## BaCuGe (P213), (201) surface
r2SCAN+rVV10 results
workfunction: 3.10 eV

## Sc3Zr3Ni2 (Cm)
r²SCAN results
remark: the magnetic order is undecided
maximum magnetic moment on an individual atom: 0.14 μ_B
J_s: 0.09 T
magnitude of the spin polarization at the Fermi level: 6 %
energy gain of the FM state over the most stable alternative spin configuration: 4 meV per magnetic atom